First-principles data

vanadium tungsten oxide (V2WO8) [Cm]
functional: r²SCAN
average discharge voltage to a 0.05 V cutoff vs. Li metal: 1.32 V
specific capacity Q for Li at potentials ≥ 0.05 V: 1037 mAh/g
relative volume change upon reaction with lithium down to 0.05 V: 64 %